Computed values

r²SCAN+rVV10 run on C6H5FN2O2 (space group P2_1/c) finished: energy offset between the first and second valence bands = 0.00 eV
r²SCAN+rVV10 run on Na2BeGeTe4 (space group I-4) finished: energy offset between the first and second valence bands = 0.59 eV
DFT (r2SCAN) run on B3 La1 Mg1 O7 (space group Cmme) finished: energy offset between the first and second valence bands = 0.00 eV
DFT (r2SCAN) run on F6 Ge1 K2 Zn1 (space group R-3) finished: energy offset between the first and second valence bands = 2.35 eV
DFT (r2SCAN) run on O6 Sb1 Tl1 U1 (space group Imma) finished: energy offset between the first and second valence bands = 0.03 eV
DFT (r2SCAN) run on Cu2CdGeSe4 (space group Pc) finished: energy offset between the first and second valence bands = 0.00 eV
DFT (r2SCAN) run on Ca2 K1 O10 Ta3 (space group P4/mmm) finished: energy offset between the first and second valence bands = 0.00 eV
DFT (r2SCAN) run on Nd2 O2 S1 (space group P-3m1) finished: energy offset between the first and second valence bands = 0.00 eV
r²SCAN+rVV10 run on C8H11Br3Ti (space group P-1) finished: energy offset between the first and second valence bands = 0.01 eV
r²SCAN+rVV10 run on K2NaCaBr5 (space group Cmc21) finished: energy offset between the first and second valence bands = 0.00 eV
r²SCAN+rVV10 run on Li4 Pm1 Tb3 Te8 (space group R-3m) finished: energy offset between the first and second valence bands = 0.00 eV
r²SCAN+rVV10 run on C12H10Cl2N2O2 (space group P-1) finished: energy offset between the first and second valence bands = 0.13 eV
DFT (r2SCAN) run on Ac1 Cs1 O4 Ti1 (space group P2_1/m) finished: energy offset between the first and second valence bands = 0.00 eV
DFT (r2SCAN) run on As1 Be2 H2 Na1 (space group P2_1/m) finished: energy offset between the first and second valence bands = 0.00 eV
r²SCAN+rVV10 run on C16H24CdN8O8 (space group P-1) finished: energy offset between the first and second valence bands = 0.07 eV
r²SCAN+rVV10 run on C2H12Br4HgN6 (space group C2/c) finished: energy offset between the first and second valence bands = 0.00 eV
r²SCAN+rVV10 run on Ac1 Pm2 Rb3 Te6 (space group C2/m) finished: energy offset between the first and second valence bands = 0.00 eV
DFT (r2SCAN) run on SrLaGaO4 (space group Cmcm) finished: energy offset between the first and second valence bands = 0.00 eV
DFT (r2SCAN) run on Ga1 O4 Ta1 (space group Cmmm) finished: energy offset between the first and second valence bands = 0.42 eV
DFT (r2SCAN) run on Be1 Na6 S4 (space group P6_3mc) finished: energy offset between the first and second valence bands = 0.05 eV
r²SCAN+rVV10 run on C6H10O2S (space group Pnma) finished: energy offset between the first and second valence bands = 0.00 eV
DFT (r2SCAN) run on Mg2 N3 Ta1 (space group Cmc2_1) finished: energy offset between the first and second valence bands = 0.00 eV
r²SCAN+rVV10 run on Br4 Cs2 I2 Te1 (space group I4/mmm) finished: energy offset between the first and second valence bands = 0.79 eV
r²SCAN+rVV10 run on C19H16ClNO2 (space group P-1) finished: energy offset between the first and second valence bands = 0.00 eV